First-principles data

Formula	System	Functional	Remark	Distance from C to its nearest bonded H neighbour [Å]	Maximum bond distance r_max(C–H) [Å]	C-C bond distance [Å]	Height h above the top non-H atom of the adsorbate-free slab [Å]
clean (111) surface of iridium	C atom (in C5H7O2; bonded to 3 H and C; one of 2 alike) of the adsorbed product of the step Cu(acac)2 → Cu(acac)* + acac*, coverage = 0.98/nm2	r2SCAN+rVV10	the product may have lower forms	1.09	1.10	1.50	3.3